First-principles data

crystal & symmetry & case & theory & result \\
\hline
In$_4$Sn & C2/m, No. 12 & - & HSE & mean density of states in a window of roughly ±0.4 eV centred on E$_F$ 0.421 states/eV per atom \\
CoIrNi$_4$Cu$_2$ & I4/mmm, No. 139 & - & r²SCAN & density 11.25 g cm⁻³; average distance from each atom to its closest neighbor 2.499 Å; cell parameter a 3.592 Å; lattice parameter c 14.03 Å; mean nearest-neighbour (NN) distance of cobalt for a coordination number of 12 2.529 Å; mean nearest-neighbour (NN) distance of iridium for a coordination number of 12 2.529 Å \\
AgRh$_2$Si & P4/mmm, No. 123 & - & GGA-PBEsol & minimum optical phonon frequency ω$_{min}$ at the Γ point (imaginary modes negative) 99.66 cm-1; basal-plane ρ$_e$-ph at room temperature 7.303 micro-ohm cm; phonon-limited electrical resistivity ρ$_c$ at room temperature 12.80 micro-ohm cm; electron-phonon coupling constant λ 0.237; electron mean free path λ (300 K) 15.55 nm \\
PtTe & R-3m & +1.6% biaxial strain in the (0001) plane & rVV10 & mean density of states in a window of roughly ±0.2 eV centred on E$_F$ 0.524 states/eV per atom; mean Fermi velocity ⟨v$_F$⟩ 7.242 10⁵ m/s; total energy per atom referenced to zero strain 5.380 meV/atom; average in-plane stress (tensile positive) 2.167 GPa \\